Sc2AsSe in R-3m by r2SCAN → density 4.935 g/cm³, mean distance to the nearest neighbour 2.712 Å, lattice constant a 3.862 Å, lattice constant c 19.06 Å, mean distance from the Se site to its 6 nearest neighbours 2.792 Å
Mg6SSe2Te3 in Pm by r2SCAN → density 3.420 g/cm³, mean distance to the nearest neighbour 2.594 Å, lattice constant a 7.531 Å, lattice constant b 4.358 Å, lattice constant c 10.63 Å, β of the conventional cell 90.55 °
TaWRu6 in P4/mmm by r2SCAN → density 14.10 g/cm³, mean distance to the nearest neighbour 2.700 Å, lattice constant a 3.851 Å, lattice constant c 7.713 Å, mean distance from the W site to its 12 nearest neighbours 2.703 Å
LaVO4 in I41/a, at 1.5 GPa by r2SCAN → density 5.276 g/cm³, mean distance to the nearest neighbour 1.848 Å, shortest distance from V to another atom 1.716 Å